Calculated properties

| compound | case | functional | remark | result |
|---|---|---|---|---|
| bare NiSi(010), in the setting Pnma, whose b is the shortest axis | surface Ni atom (bonded to 4 Si, and to Cl of the adsorbate; 0.2 Å above the adsorbate-free surface's top heavy atom; one of 2 alike) beside reacted WOCl4 (split into Cl3OW (on Ni and Si) and Cl (on Si)), coverage 0.89 per nm² | PBEsol ΔSCF on r²SCAN+rVV10 geometries | its lab check passed, but had no case like this; the thin slab distorts; the surface is metastable, as it has a lower form; other products may be lower | XPS chemical shift of Ni 2p3/2 from the substrate component -0.87 eV |
| adsorbate-free Ru(0001) | Ni atom (in C3NiO3; bonded to 3 C, and to 3 Ru of the surface) of the adsorbed product of the step Ni(CO)4 → Ni(CO)3* + CO*, surface concentration Γ = 0.99 nm⁻² | PBEsol ΔSCF on r²SCAN+rVV10 geometries | not checked against measurements; the product may have lower forms; less sure for a transition metal in a compound | ΔE_B(Ni 2p3/2) relative to Ni bound to 4 C in Ni(CO)4(g), with the adsorbate-free work function φ added to the Fermi-referenced E_B -3.94 eV |
| bare (110) face of NiAl | Ni atom (in C3NiO3; bonded to 3 C, and to 2 Ni and Al of the surface) of reacted Ni(CO)4 (split into C3NiO3 (on Al and Ni) and CO (on Ni)), surface concentration Γ = 1.08 nm⁻² | PBEsol ΔSCF on r²SCAN+rVV10 geometries | not checked against measurements; other products may be lower; less sure for a transition metal in a compound | ΔE_B(Ni 2p3/2) relative to Ni bound to 4 C in Ni(CO)4(g), with the adsorbate-free work function φ added to the Fermi-referenced E_B -3.21 eV |